First-principles data

* In$_4$As$_3$Sb(11$\bar{2}$0) (space group P3m1, no. 156), 4.4 Å film: PET-OMat-S+D3(BJ) (machine-learned potential) surface energy per unit area 0.50 J m-2
* w-boron nitride(10$\bar{1}$0), 6.6 Å film: PBE ionization potential 5.75 eV